BST50 [Fm-3m] by r2SCAN meta-GGA -> mean electronic relative permittivity 5.841, long-wavelength refractive index (mean over directions) 2.417, birefringence (extraordinary less ordinary index) 0.000 [experiment: Ba0.5Sr0.5TiO3 (alloy, Pm-3m): electronic permittivity = 5.48 (298 K, square of refractive index, film deposited at 50% OMR, refractive index squared), refractive index = 2.45 (film, at 470 nm, 298 K)]